Calculated properties

Compound; Case; Method; Remark; non-dissociative adsorption energy (negative if bound) [eV]
clean (110) facet of W; "tetrakis(dimethylamido)hafnium adsorbed on a full inhibitor layer of chlorotrimethylsilane (bound by SiMe3Cl → SiC3H9* + Cl*; 2.0 per nm²), less one molecule per cell,, 1.48 nm² cell"; rev-vdW-DF2//r2SCAN+rVV10; "not checked against measurements; the inhibitors move aside, over an unknown barrier"; -2.01
a-SiO2 in the dried state (surface concentration of free OH: 1.4/nm²) with Si sites that are strained and exposed; "tricarbonyl(trimethylenemethane)ruthenium adsorbed on a full inhibitor layer of aniline (bound by aniline → C6H6N* + H*; 1.4 per nm²), less one molecule per cell,, 1.45 nm² cell"; ωB97M-V//r2SCAN+rVV10; "not checked against measurements; one patch of a glass that a learned potential made; the slab has a lower form"; -0.71
pristine (100) surface of TiN; 1,2,4-triazole adsorbed, 1.16 nm² cell; r2SCAN+rVV10; not checked against measurements; -1.15
amorphous Al2O3 with 7.2 OH/nm²; "MoCl5 adsorbed on a full inhibitor layer of bis(dimethylamino)dimethylsilane (bound by SiMe2(NMe2)2 + H* → SiC4H12N* + C2H7N; 1.8 per nm²), less one molecule per cell,, 1.11 nm² cell"; optB88-vdW//r2SCAN+rVV10; "not checked against measurements; one patch of a glass that a learned potential made; the slab has a lower form"; -1.74
clean (001) surface of C54-TiSi2; "MoO2Cl2 adsorbed on a full inhibitor layer of (dimethylamino)trimethylsilane (bound by SiMe3(NMe2) → SiC3H9* + C2H6N*; 1.3 per nm²), less one molecule per cell,, 1.57 nm² cell"; rev-vdW-DF2//r2SCAN+rVV10; "not checked against measurements; its electronic state is in doubt; the slab has a lower form"; -5.08
amorphous HfO2 with 6.7 OH/nm²; "MoCl5 adsorbed on a full inhibitor layer of aniline (bound by aniline + OH* → C6H6N* + H2O; 4.2 per nm²), less one molecule per cell,, 1.19 nm² cell"; HSE06-D3(BJ)//r2SCAN+rVV10; "not checked against measurements; includes a rearrangement of the surface; one patch of a glass that a learned potential made"; -1.98
bare Ru(0001); "trichloro(cyclopentadienyl)hafnium adsorbed on a full inhibitor layer of bis(dimethylamino)dimethylsilane (bound by SiMe2(NMe2)2 → SiC6H17N2* + ½ H2; 1.9 per nm²), less one molecule per cell,, 1.57 nm² cell"; optB88-vdW//r2SCAN+rVV10; not checked against measurements; -2.01
bare Cu(111); p-toluidine adsorbed, 0.88 nm² cell; rev-vdW-DF2//r2SCAN+rVV10; this method missed its lab check on desorption; -0.98
clean (110) facet of Mo; hexanethiol adsorbed, 1.12 nm² cell; rev-vdW-DF2//r2SCAN+rVV10; this method missed its lab check on desorption; -2.03
a-Si3N4 with 4.3 NH2/nm² and 4.3 NH/nm²; acetylacetone (enol) adsorbed, 1.16 nm² cell; HSE06-D3(BJ)//r2SCAN+rVV10; "not checked against measurements; one patch of a glass that a learned potential made; the slab has a lower form"; -0.76
4H-SiC(0001), with one H on each top Si atom; MoO2Cl2 adsorbed, 0.98 nm² cell; optB88-vdW//r2SCAN+rVV10; "not checked against measurements; on the hexagonally stacked one of this polytype's two terraces"; -0.39
amorphous Ta2O5 with 4.7 OH per nm²; "H2 adsorbed on a full inhibitor layer of aniline (bound by aniline + OH* → C6H6N* + H2O; 3.9 per nm²), 1.27 nm² cell"; rev-vdW-DF2//r2SCAN+rVV10; "r2SCAN+rVV10 missed its lab check on layers' densities and losses; one patch of a glass that a learned potential made; the slab has a lower form"; -0.04
native copper oxide modeled as Cu2O(100) with 5.6 bridging OH nm⁻²; tricarbonyl(cycloheptatriene)molybdenum adsorbed, 1.43 nm² cell; rev-vdW-DF2//r2SCAN+rVV10; not checked against measurements; -0.77